DFT results

a (001)-oriented FeTlBr3 surface (Pnma, No. 62) (t_film = 22.6 Å) was studied in hybrid DFT (HSE06), where its surface energy equals 0.1 J/m².
Within DFT (r2SCAN), a (11-20)-oriented GaPtBa2 surface (R3m, No. 160) (t_film = 6.7 Å) is found to have a surface energy of 0.5 J/m².
Within hybrid DFT (HSE06), a (10-10)-oriented Ag2LaLiP2 surface (P-3m1, No. 164) (t_film = 11.1 Å) (remark: doubtful: it includes the strain energy of another functional's geometry) is found to have a surface energy of 1.2 J/m².
Within PBEsol+SOC, a (100)-oriented B19 AuTi surface (t_film = 4.6 Å) (remark: doubtful: it includes the strain energy of another functional's geometry) is found to have a surface energy of 1.7 J/m².
Within MACE-MPA-0 (machine-learned potential), the (110) surface of Ir2PtNiAl4 (P4mm) (10.4 Å film) is found to have a surface energy of 1.5 J/m².
a (001)-oriented AlCoTi surface (Cmcm, No. 63) (t_film = 8.0 Å) was studied in mBEEF (remark: doubtful: it includes the strain energy of another functional's geometry), where its surface energy equals 2.1 J/m².
Within DFT (r2SCAN), the (100) surface of U2Ru2Sn (P4/mbm) (7.5 Å film) is found to have a surface energy of 1.7 J/m².
a (110)-oriented AlAgCoTi surface (P4mm, No. 99) (t_film = 12.1 Å) was studied in DFT (PBEsol), where its surface energy equals 1.6 J/m².
Within hybrid DFT (HSE06), a (010)-oriented Al5NiRh6 surface (Cmmm, No. 65) (t_film = 6.3 Å) (remark: doubtful: it includes the strain energy of another functional's geometry) is found to have a surface energy of 2.3 J/m².
Within MS-PBEl, a (001)-oriented Pd4Ti3 surface (I4/mmm, No. 139) (t_film = 10.2 Å) (remark: doubtful: it includes the strain energy of another functional's geometry) is found to have a surface energy of 2.1 J/m².
Within DFT (LDA), a (100)-oriented Pb4Se3Te surface (Imm2, No. 44) (t_film = 12.4 Å) (remark: doubtful: it includes the strain energy of another functional's geometry) is found to have a surface energy of 0.2 J/m².
Within hybrid DFT (HSE06), the (001) surface of Ca4IrZn (C2/c) (8.2 Å film) (remark: doubtful: it includes the strain energy of another functional's geometry) is found to have a surface energy of 0.8 J/m².
a (10-10)-oriented Sn6CuAu2Ni3 surface (P-3m1, No. 164) (t_film = 3.5 Å) was studied in DFT (PBEsol), where its surface energy equals 1.0 J/m².
a (110)-oriented Sn4Cu2Sr3 surface (C2/m, No. 12) (t_film = 8.5 Å) was studied in DFT (r2SCAN), where its surface energy equals 0.8 J/m².
The (10-10) surface of InSbTe2 (R-3m) (3.8 Å film) was studied in HISS (remark: doubtful: it includes the strain energy of another functional's geometry), where its surface energy equals 0.3 J/m².
The (110) surface of AuCu2Zn (Pmm2) (10.8 Å film) was studied in DFT (PBEsol), where its surface energy equals 1.3 J/m².
Within optB88-vdW, a (100)-oriented Au8Sb surface (I4/mmm, No. 139) (t_film = 8.9 Å) (remark: doubtful: it includes the strain energy of another functional's geometry) is found to have a surface energy of 1.0 J/m².
The (001) surface of Ir2Rh (I41/amd) (22.9 Å film) was studied in PET-MAD-S 1.6 (machine-learned potential), where its surface energy equals 2.8 J/m².
a (101)-oriented Fe2BaSe4 surface (I4/m, No. 87) (t_film = 12.9 Å) was studied in DFT (r2SCAN) (remark: not the ground state; doubtful), where its surface energy equals 0.7 J/m².
Within WC, a (001)-oriented NaCl-type yttrium monoselenide surface (t_film = 8.5 Å) (remark: doubtful: it includes the strain energy of another functional's geometry) is found to have a surface energy of 0.5 J/m².
The (010) surface of Pd3As2 (Ibam) (10.2 Å film) was studied in DFT (PBEsol), where its surface energy equals 0.8 J/m².
Within DFT (PBEsol), the (010) surface of Sc6Zn5Sn (Cmmm) (14.2 Å film) is found to have a surface energy of 1.5 J/m².
a (10-10)-oriented SnPb2S2Te surface (P-3m1, No. 164) (t_film = 7.4 Å) was studied in DFT (PBEsol), where its surface energy equals 0.3 J/m².
Within PET-OMat-S (machine-learned potential), the (010) surface of Pb2FeBiO6 (C2/m) (5.7 Å film) (remark: not the ground state) is found to have a surface energy of 0.7 J/m².